HSE06 ΔSCF on r2SCAN geometries run on amorphous GaZnO_x (Ga/Zn = 5/1), O atom (neighbours Ga at 1.86 Å (which has 4 O), Ga at 1.96 Å (4 O), Zn at 2.06 Å (5 O), Ga at 2.13 Å (6 O); 2.61 Å from the defect) at an O vacancy holding one H (charge +1; as H on metal; the missing O was bonded to 3 Ga; nearest metals Ga at 1.8 Å, Ga at 2.1 Å, Ga at 2.9 Å, Ga at 3.1 Å and Ga at 3.7 Å) (remark: not checked against measurements; a learned potential made the glass; includes a lasting rearrangement of the glass; without the cell's charged background, about 0.2 eV higher per unit of positive charge) finished: XPS chemical shift ΔEb of the O 1s level relative to its mean in the defect-free film = 0.46 eV
rev-vdW-DF2 run on SiHCl3* on Si-terminated RhSi(011) (MnP prototype, b < a < c) at a preadsorbed Cl coverage of 7.6 nm⁻², 1.58 nm² cell finished: max. Cl-Si bond length (adsorbate) = 2.05 Å, r(Si–H) within the adsorbate = 1.48 Å
rev-vdW-DF2 run on α-cristobalite SiO2(101) surface with 4.9 single silanol groups per nm², band of the antisymmetric Si-O stretch of O bonded to La and two Si (one mode per cell) at the reacting site after the step La-O-H* + HfCl4 → La-O-HfCl3* + HCl (earlier: LaCp3 binds at O-H and loses Cp as CpH, then H2O replaces the grafted group's Cp with OH, releasing CpH (twice)), 1.6 nm² cell (remark: the product may have lower forms) finished: mean bond distance of the stretching bonds = 1.651 Å
TASK on r2SCAN geometries run on In-site-doped In2O3 (Ia-3) with [Ce]/([Ce] + [In]) = 3.12% (9.5×10²⁰ cm⁻³), periodic array of neutral dopants, site beside 6 O, at the undoped r2SCAN lattice, site symmetry 2, no spin-orbit coupling (remark: not checked against measurements; another form is close in energy, and other methods may prefer it; dopant states pin the Fermi level, so the carrier count is an estimate) finished: εF − εc = 0.581 eV
DD-r2SCAN run on diamond-cubic germanium, Tc_{Ge}, in its lowest form at each charge finished: (−1/0) level relative to the valence band maximum = 0.05 eV, pressure coefficient of the energy separation from the VBM up to the (0/-1) level = -6 meV/GPa, d[EC − ε(0/-1)]/dP = 54 meV/GPa
rev-vdW-DF2 run on reaction Al(C2H5)(Cp)* → Al(Cp)* + C2H5* on Al/Cu-terminated η2-CuAl(001) (axes b < c < a) (remark: this method missed its lab check) finished: forward barrier Ea,fwd, referenced to the adsorbed reactant = 0.31 eV
ωB97M-V/C-PCM//B3LYP-D4 run on OH⁻-induced Ge–Ge cleavage of Ge(GeH3)(OH)2-GeH3 in water (cluster model for Ge), 2 further explicit waters, etchant at 1 mol/L, associative path (remark: this method missed its lab check; the change with temperature is unreliable; ωB97M-V's barriers for Ge and SiGe are far above those from measured etch rates) finished: log10 k (Eyring, per bond, k in s⁻¹, 80 °C, 1 M etchant) = 5.2
r2SCAN ΔSCF on r2SCAN+rVV10 geometries run on bare cubic TaN(100), distorted, C atom (bonded to 3 C) of intact adsorbed Pt(MeCp)Me3, coverage 0.65 per nm² (remark: not checked against measurements; the thin slab distorts; the surface is metastable, as it has a lower form; partly dissociated, with a bond stretched by over 18%; the slab is probably too thin, so it may be 0.4 eV off) finished: core-level C 1s binding-energy shift (relative to C bonded to 3 C and Pt in gaseous Pt(MeCp)Me3, after adding the adsorbate-free surface's work function) = -2.61 eV, initial-state part of the C 1s shift (relative to C bonded to 3 C and Pt in gaseous Pt(MeCp)Me3, after adding the adsorbate-free surface's work function) = -0.79 eV, final-state (screening) part of the C 1s shift (relative to C bonded to 3 C and Pt in gaseous Pt(MeCp)Me3, after adding the adsorbate-free surface's work function) = -1.82 eV
HSE06 on r2SCAN geometries run on amorphous InGaZnO_x (In/Ga/Zn molar ratio 2/1/3), O atom (bonded to 4 Zn; 3.24 Å from the defect) at interstitial H (charge -1; as H on metal; nearest metals Zn at 1.6 Å, In at 1.9 Å, In at 3.1 Å, In at 3.3 Å and Zn at 3.5 Å) (remark: such values missed their lab check; a learned potential made the glass; usually not the lowest form at this charge) finished: ¹⁷O quadrupole coupling constant (C_Q) = -1.23 MHz
LAK on r2SCAN geometries run on amorphous InGaZnO_x (In/Ga/Zn molar ratio 1/3/6), In atom (bonded to 5 O; 3.50 Å from the defect) at an O vacancy (charge +2; the missing O was bonded to 1 Ga and 3 Zn; nearest metals Zn at 2.0 Å, Zn at 2.5 Å, Zn at 2.8 Å, Zn at 2.8 Å and Ga at 3.0 Å) (remark: such values missed their lab check, which had only other elements; a learned potential made the glass; includes a lasting rearrangement of the glass; the sign means little, as η is near 1) finished: indium-115 quadrupolar coupling C_Q = 247 MHz
PBEsol ΔSCF on r2SCAN geometries run on zinc-blende cadmium telluride, nearest-neighbor Ag_{Cd}–In_{Cd} pair, charge 0, atom: Ag with 4 Te at 2.78 to 2.82 Å, part of the defect (remark: such values missed their lab check, which had only other elements) finished: Ag 3d core-level binding energy shift relative to substitutional Ag on the Cd site in charge state -1 = 0.30 eV
HSE06 run on α-alumina [No. 167], Tc_{Al}, charge +2, spin 1, about C1 symmetry, nucleus: Al with 6 O at 1.79 to 2.12 Å, 2.88 Å from the atom with the most spin (remark: the isotropic part lacks core polarization) finished: principal ²⁷Al hyperfine coupling of smallest magnitude = 5.74 MHz, intermediate-magnitude principal component of A(²⁷Al) = 5.85 MHz, largest-magnitude principal component of A(²⁷Al) = 8.84 MHz
optB86b-vdW run on antiparallel bilayer of GaSe-type AlSe in AbbA CbbC stacking, sites lettered from the bottom, anions in capitals (remark: not checked against measurements; sensitive to the choice of valence shells) finished: energy vs. the AbbA BaaB stacking = -0.07 meV per unit cell, interlayer distance between facing atomic planes = 3.267 Å
r2SCAN run on amorphous InGaZnO_x (In/Ga/Zn molar ratio 1/3/2), Ga atom (bonded to 5 O; to 4 O without the defect; 3.80 Å from the defect) at an O vacancy with one H 3.6 Å away (charge -1; as H on metal; the missing O was bonded to 1 Ga and 3 Zn; the metals nearest to the vacant site are Zn at 1.2 Å, Ga at 1.6 Å, Zn at 2.4 Å, Ga at 3.0 Å and Ga at 3.5 Å) (remark: such values missed their lab check; a learned potential made the glass; metals trap two of the electrons, and in HSE06 such forms are almost never as stable as charge +1) finished: ⁷¹Ga NMR quadrupolar coupling parameter C_Q = -22.7 MHz, η (EFG) = 0.50
HSE06 on r2SCAN geometries run on amorphous InGaO_x (In/Ga = 1/2), O atom (bonded to 3 In and 1 Ga; 3.68 Å from the defect) at an O vacancy holding two H (charge +2; as one H on metal and a hydroxyl; the missing O was bonded to 3 Ga; nearest metals Ga at 1.8 Å, Ga at 2.3 Å, Ga at 2.7 Å, Ga at 3.0 Å and Ga at 3.0 Å) (remark: such values missed their lab check; a learned potential made the glass) finished: ¹⁷O quadrupole coupling constant (C_Q) = 1.97 MHz
ωB97X-D3(BJ) run on the transition state of the gas-phase oxidative addition TaHCp2 + CH3OH → TaH2(CH3O)Cp2, singlet path finished: d(O–H) of the breaking bond = 1.29 Å, O-H Mayer bond order (breaking bond) = 0.32, Ta···O separation in the nascent bond = 2.24 Å, Ta–O Mayer bond order (forming bond) = 0.49, Ta···H separation in the nascent bond = 1.82 Å, Ta–H Mayer bond order (forming bond) = 0.53
RPBE ΔSCF on r2SCAN+rVV10 geometries run on clean W(110), surface W atom (bonded to H and 10 W, and to Si of the adsorbate; level with the adsorbate-free surface's top heavy atom; one of 2 alike) beside reacted SiH2(NEt2)2 (split into C8H21N2Si (on W) and H (on W)), coverage 0.67 per nm² (remark: its lab check passed, but had no case like this; other products may be lower) finished: W 4f7/2 core-level binding energy relative to EF (calibrated against one experimental peak) = 31.11 eV, W 4f7/2 binding energy shift relative to the substrate peak = -0.28 eV
RPBE ΔSCF on r2SCAN+rVV10 geometries run on bare Co(0001), surface Co atom (bonded to H and 9 Co; level with the adsorbate-free surface's top heavy atom; one of 4 alike) beside the adsorbed product of the step H2 → H* + H* (H2 dissociates at a bond to H), coverage 1.19 per nm² (remark: its calibration, in a metal, may not carry over; the product may have lower forms; about the mean of a spin-split line) finished: Co 2p3/2 core-level binding energy relative to EF (calibrated against one experimental peak) = 778.15 eV
r2SCAN run on amorphous InZnO_x (In/Zn = 2/1), O atom (bonded to 2 In and 2 Zn; 3.02 Å from the defect) at an O vacancy (charge +2; the missing O was bonded to 3 In; nearest metals In at 2.0 Å, In at 2.3 Å, Zn at 3.3 Å, In at 3.3 Å and In at 3.6 Å) (remark: not checked against measurements; a learned potential made the glass; the structure isn't a minimum in HSE06; includes a lasting rearrangement of the glass; without the cell's charged background, about 0.2 eV higher per unit of positive charge; with the core hole its sign may differ) finished: initial-state O 1s core-level binding energy shift relative to the O average in the defect-free film = 0.17 eV, initial-state contribution to the O 1s binding energy shift, referenced to the same atom with no defect present = 0.00 eV
r2SCAN ΔSCF on r2SCAN+rVV10 geometries run on fully NH-covered TiN(111), with NH on the N sites that continue the bulk lattice, Al atom (in AlCl2; bonded to 2 Cl, and to 2 N of the surface) of the adsorbed product of the step N-H* + AlCl3 → N-AlCl2* + HCl, coverage 1.08 per nm² (remark: its lab check passed, but had no case like this; an idealized termination; its calibration, in a metal, may not carry over; the product may have lower forms) finished: Al 2p3/2 core-level binding energy relative to EF (calibrated against one experimental peak) = 74.33 eV
RPBE//rev-vdW-DF2 run on reaction SiHCl3* → SiCl3* + H* on Si-terminated tetragonal MoSi2(112) precovered with 3.6 (Cp) per nm², 1.65 nm² cell (remark: the barrier may be too high, as the path starts above the reactants' lowest state; the layer rearranges into a higher form than its reference, and a lower one may exist; the search may have missed a lower arrangement of the layer; the barrier may be too low, as DFT didn't follow the whole path; the reactant is unbound in this method, so this means little) finished: forward barrier Ea,fwd, referenced to the adsorbed reactant = 2.39 eV
ωB97M-V/C-PCM//B3LYP-D4 run on aqueous Si(OH)2F-OSi(OH)3 + HF2⁻ reaction (Si–O cleavage, SiO2 cluster model), 6 further explicit waters, etchant at 1 mol/L, an alternative to the lowest path found, associative path (remark: this method missed its lab check) finished: activation free energy at 25 °C (largest rise from the reactants or any earlier minimum) = 37.2 kJ mol⁻¹
HSE06 (partly with r2SCAN force constants) + T-matrix and Boltzmann transport run on monoclinic hafnium oxide, Co_{Hf}, charge -2, 3 unpaired electrons, no free-carrier scattering, averaged over directions (remark: the same calculation in r2SCAN missed its lab check on dopants that give free carriers; the defect's scattering is probably a little low; leaves out scattering by the defect's spin or reorientation; the host's anharmonic force constants fit less well than usual) finished: critical defect concentration for a 10% drop in κL at 300 K = 6.8e+19 cm⁻³, critical defect concentration for a 50% drop in κL at 300 K = 1e+21 cm⁻³
transition-state theory with Eckart tunneling on ωB97M-V//ωB97X-D3(BJ) run on exchange reaction GeH4(g) + SiH2I2(g) → GeH3I(g) + SiH3I(g) (remark: not checked against measurements) finished: log10 of the high-pressure-limit rate constant (cm³ molecule⁻¹ s⁻¹) at 100 °C = -37.9, log10 of the high-pressure-limit rate constant (cm³ molecule⁻¹ s⁻¹) at 200 °C = -32.6, log10 of the high-pressure-limit rate constant (cm³ molecule⁻¹ s⁻¹) at 300 °C = -29.1, log10 of the high-pressure-limit rate constant (cm³ molecule⁻¹ s⁻¹) at 400 °C = -26.6